Computed values

## RuAl contact on AlSb(110)
r2SCAN with HSE06 band edges results
remark: this method failed a lab check: a barrier's change between two contacts on one III–V crystal; this method failed a lab check: a barrier's change between two nitrides or other such compounds on Si or Ge
barrier height Φ_Bn: 0.73 eV
barrier height Φ_Bp: 0.84 eV

## YAu contact on β-Ga₂O₃(001)
r2SCAN with HSE06 band edges results
remark: this method failed its lab check
barrier height Φ_Bn: -0.11 eV
barrier height Φ_Bp: 4.29 eV

## PtAl(110) [P2₁3]/Ca₂SnO₄(101) [Pbam] Schottky contact
r2SCAN+rVV10 with HSE06 band edges results
remark: this method failed a lab check: a barrier's change between two metals on one substrate
barrier height Φ_Bn: 1.13 eV
barrier height Φ_Bp: 3.34 eV

## Au(111)/ZrO₂(101) (tetragonal zirconia type)
r2SCAN+rVV10 with HSE06 band edges results
barrier height Φ_Bn: 2.36 eV
expt.: Au on ZrO2: Schottky barrier for electrons = 3.5 eV (ALD film on (100) Si, internal photoemission)